At the LDA level, W(Mo) (next to 6 Se) in Mo₂SSe₃ (space group P3m1, trigonal) (1/8 substitution) (remark: doubtful: it includes the strain energy of another functional's geometry) shows a substitution energy of 0.5 eV. At the PBE level, Mn(Cu) in pyrite-type CuS₂ (1/8 substitution) shows a substitution energy of -1.1 eV. According to MACE-MPA-0 (machine-learned potential), Sb substituting for Si (site 2 of 2) in GeSi5N8 (space group I-4) (1 in 10) has a substitution energy of 4.8 eV. At the r²SCAN+rVV10 level, Sb(Si) in Al₂GeSiO₇ (space group Cm, monoclinic) (1/4 substitution) (remark: doubtful: it includes the strain energy of another functional's geometry) shows a substitution energy of 7.3 eV. According to SevenNet-l3i5 (machine-learned potential), Sc(Nb) in TiNbCo₄ (space group F4̄3m, cubic) (1/4 substitution) has a substitution energy of -0.4 eV. At the MACE-MPA-0 (machine-learned potential) level, Cd(Li) in LiCl (space group R3̄m, rhombohedral) (+1% (111) epitaxial strain, dopant fraction 1/16) shows a substitution energy of 2.6 eV. At the LDA level, Sb(Se) (site 2 of 3) in W₂SSe₃ (space group P3m1, trigonal) (1/12 substitution) shows a substitution energy of 2.1 eV. According to r2SCAN, Ni substituting for Al (next to 1 As and 3 P) in Ga3Al2P3As2 (space group Cm) (1 in 6) has a substitution energy of 2.2 eV. According to PBEsol, Co substituting for Pt in fluorite-type PtGa2 (space group Fm-3m) (1 in 8) (remark: doubtful) has a substitution energy of 1.2 eV. According to r2SCAN, Cl(N) (next to 1 Ti and 5 Zr) in Zr₃TiN₄ (space group P4/mmm, tetragonal) (1/16 substitution) has a substitution energy of 4.5 eV. According to PBE, Bi(Te) in Zn₂SeTe (space group P4̄m2, tetragonal) (1/8 substitution) (remark: doubtful: it includes the strain energy of another functional's geometry) has a substitution energy of 2.1 eV. At the PBE level, Cu substituting for Co in Co (space group Fm-3m) (1 in 27) shows a substitution energy of 0.4 eV. According to SevenNet-l3i5 (machine-learned potential), N(O) (6-fold site) in BaSrTi₂O₆ (space group I4mm, tetragonal) (1/24 substitution) has a substitution energy of 4.9 eV. According to PET-OMAD-S (machine-learned potential), Sc substituting for Ti in HfTiN2 (space group P4/mmm) (1 in 8) has a substitution energy of -0.8 eV. According to r²SCAN+rVV10, Nb substituting for Ti in Hf2TiC3 (space group P-3m1) (1 in 4) (remark: doubtful: it includes the strain energy of another functional's geometry) has a substitution energy of 0.3 eV. At the AM05 level, Bi substituting for Ge (site 3 of 4) in SnSi3Ge4 (space group P3m1) (1 in 16) (remark: doubtful: it includes the strain energy of another functional's geometry) shows a substitution energy of 1.2 eV. At the SevenNet-l3i5 (machine-learned potential) level, O substituting for C (next to 2 Hf and 4 Zr) in HfZr4C2N3 (space group Cm) (1 in 6) shows a substitution energy of -3.1 eV. According to PBEsol, Nb(Ti) in TiAl (space group C2/m, monoclinic) (1/18 substitution) has a substitution energy of 0.4 eV. At the PBEsol level, Cu(Au) in MnFeAuAl (space group F4̄3m, cubic) (1/8 substitution) shows a substitution energy of 0.2 eV. According to PBE, Al(Sn) in SnSi₂Ge₃ (space group P3m1, trigonal) (1/4 substitution) has a substitution energy of -0.3 eV. According to PBE+D3, P substituting for S in demicheleite-(I) (BiSI) (space group Pnma) (1 in 8) (remark: doubtful: it includes the strain energy of another functional's geometry) has a substitution energy of 2.1 eV. According to PET-OMAD-S+D3(BJ) (machine-learned potential), Pb(Ga) in Ga₄AsN₃ (space group P4̄3m, cubic) (1/16 substitution) has a substitution energy of 2.4 eV. At the MACE-MPA-0 (machine-learned potential) level, Sb(Te) in WVSe₂Te₂ (space group P6̄m2, hexagonal) (1/8 substitution) (remark: doubtful: it includes the strain energy of another functional's geometry) shows a substitution energy of 0.6 eV. At the PBEsol level, Na substituting for La in LaCu2 (space group P6/mmm) (1 in 12) shows a substitution energy of 1.8 eV.